Computed values

rhombohedral Ru4Rh5 (R-3m) was studied in r²SCAN, where its K0 equals 305 GPa.

Cd4ZnSe5 (R3m) was studied in a photodiode's simulation (drift-diffusion, with HSE06's gap and carriers and r2SCAN's spectrum) (remark: for evenly absorbed light, since the calculation absorbs none), where its photodetector bandwidth equals 3.18 GHz and its photocurrent density at saturation equals 410.2 A/cm².